DFT results

Crystal  Functional  Remark  Result
film of YSb on α-Ga₂O₃ (0001)  r2SCAN with HSE06 band edges  this method failed its lab check  n-type Schottky barrier height 0.76 eV; p-type Schottky barrier height 3.86 eV
crystalline Ti₃HfC₄/a-Al₂O₃ gate stack, with 4.5 interfacial O atoms per nm²  r2SCAN  a learned potential made the glass  Φ_m of the separated electrode 4.756 eV